Computed values

PBE+D3 run on Cu3Al in P21/m finished: density of states within about 0.2 eV of the Fermi level = 0.262 states/eV per atom
DFT (PBE) run on FeAl, (110) film, about 8 Å thick, with Ti for the outermost Al finished: magnetic moment = 0.3 μB per atom
DFT (PBEsol) run on Ti3Ta2Nb3C4 in P3m1, Cl substituting for C (site 1 of 4), 25% Cl (remark: doubtful: the average over energy may be far from the value at the Fermi level itself, and can even change the other way) finished: density of states within about 0.4 eV of the Fermi level = 0.757 states/eV per atom
SCC-DFTB (tight binding) run on AgSi4 in Fmmm, (100) surface, 9.8 Å film finished: density of states at the Fermi level = 0.157 states/eV per atom